First-principles data

Crystal  Theory  Remark  log10 of the forward rate constant in s⁻¹ at 200 °C, per site at unit coverages  log10 of the forward rate constant in s⁻¹ at 300 °C, per site at unit coverages  log10 of the forward rate constant in s⁻¹ at 400 °C, per site at unit coverages
the reaction MoCp2Cl* + Al(CH3)3Cl* → Mo(CH3)Cp2Cl* + Al(CH3)2Cl* on Mo(110)  harmonic transition-state theory on r2SCAN+rVV10//rev-vdW-DF2  the same calculation in rev-vdW-DF2 missed its lab check on barriers; a pose with a barely broken bond is lower; close to its periodic image, so may depend on the cell's size; the barrier may be far too high, as the path may not begin at the reactant's lowest pose; only an estimate, as no saddle converged  -11.7  -7.7  -4.9
surface reaction HI* + Cl* → HCl* + I* on the Ru(0001) surface  harmonic transition-state theory on r2SCAN+rVV10//rev-vdW-DF2  the same calculation in rev-vdW-DF2 missed its lab check on barriers; a lower minimum lies just before the saddle  12.9  12.8  12.7